Sc incorporated on the Hf sublattice next to Ti incorporated on the Hf sublattice (Sc(Hf)–Ti(Hf)) in monoclinic HfO2 (0 charge state, S = 1/2, symmetry close to C1) was studied in DD-PBE0 on HSE06 geometries (remark: a lower, rearranged state exists), where its total net spin on hafnium atoms equals -0.03 electrons, its total net spin on oxygen atoms equals 1.04 electrons, its total net spin on scandium atoms equals -0.01 electrons and its total net spin on titanium atoms equals 0.00 electrons.